Within r2SCAN+rVV10, orthorhombic CuTi₂SbO₆ (space group No. 65) is found to have a formation energy per atom of -2.30 eV per atom.

orthorhombic InOsO₄ (space group No. 30) was studied in r2SCAN meta-GGA, where its average volume per atom equals 11.7 Å^3/atom.

orthorhombic SnSiSe₃ (space group No. 72) was studied in HSE06 hybrid DFT, where its calculated energy gap equals 0.37 eV.

Within r2SCAN meta-GGA, orthorhombic Ba₃HfSe₅ (space group No. 62) is found to have a magnetic moment per atom of 0.00 μ_B/atom.

Pb3ZrO5 (space group P-1) was studied in r2SCAN+rVV10, where its calculated direct gap Eg^dir equals 1.41 eV.

Within the learned potential PET-MAD, at its own relaxed structure and not DFT's, orthorhombic Y₃Ge (space group No. 63) is found to have a MLIP-relaxed volume of 28.41 Å^3/atom, an E_f (MLIP energies, MLIP-relaxed geometries) of -0.570 eV per atom and a ML-potential decomposition energy (negative if stable, all structures relaxed with the same potential) of 60 meV/atom.

Within r2SCAN meta-GGA, triclinic Nb₂V₄O₉(11̄0) (space group No. 1) is found to have a surface energy σ of 1.44 J/m².

trigonal MgZn₂P₂ (space group No. 164) was studied in HSE06 hybrid DFT, where its calculated energy gap equals 1.25 eV.